r²SCAN+rVV10 gives Mg3MoO6 [R-3, no. 148] (remark: without LO-TO splitting) a highest zone-center phonon frequency of 836 cm-1.
HSE06 predicts that SrCu2(SeO3)2Cl2 [P2_1, no. 4] has a highest vibration at Γ, without the longitudinal shift, in HSE06 of 856 cm⁻¹, a strength of the strongest infrared line in HSE06 of 1004 km/mol per formula unit, a strength per volume of all the infrared lines in HSE06 of 27.07 km/mol per Å³ and a share of the strongest infrared line in the strength of all, in HSE06 of 17 %.